Computed values

Ca3MgPd3 (space group Cmcm, no. 63) was studied in DFT (PBEsol), where its theoretical density equals 4.92 g/cc, its formation energy ΔE_cp relative to the most competing phases equals 2 meV/atom and its density of states at the Fermi energy equals 0.39 per eV per atom.

TiO2 (space group Fd-3m, no. 227) was studied in DD-RSH-CAM, where its calculated excess of the smallest direct bandgap over the fundamental bandgap at the DD-RSH-CAM level equals 0.00 eV.

Within HSE06 hybrid DFT, Al2Si2O7 (space group Fdd2, no. 43) is found to have a net magnetic moment μ of 0.00 μ_B/atom.

NaLiYScSeS3 (space group R3m, no. 160) was studied in r2SCAN meta-GGA, where its cell volume per atom equals 20.9 Å^3/atom.